DFT results

r2SCAN meta-GGA run on Hf₂Pd₃Hg (P4mm, #99) finished: density = 13.75 g/cm³, energy above competing phases = -43 meV/atom, cohesive energy = 4.94 eV/atom, states at Fermi level = 0.37 per eV per atom
r2SCAN meta-GGA run on Sc5Ni2Al3 (Cmcm) finished: density = 3.68 g/cm³, energy above competing phases = 82 meV/atom, cohesive energy = 4.46 eV/atom, states at Fermi level = 0.64 per eV per atom
r2SCAN meta-GGA run on orthorhombic perovskite scandium chromite finished: density = 4.85 g/cm³, energy above competing phases = 22 meV/atom, cohesive energy = 6.34 eV/atom
DFT (PBEsol) run on MoAl₁₂ (Im-3, #204) finished: density = 3.26 g/cm³, energy above competing phases = 1 meV/atom, states at Fermi level = 0.28 per eV per atom; vs experiment: density = 3.28 g/cm³ (pycnometric)